First-principles data

KNa2CaFe2(PO4)3 (space group C2/c); r2SCAN+U; maximum magnetic moment on an individual atom 3.43 Bohr magnetons; saturation magnetization 0.00 T; energy advantage of parallel spin alignment over the best alternative arrangement -3 meV per magnetic atom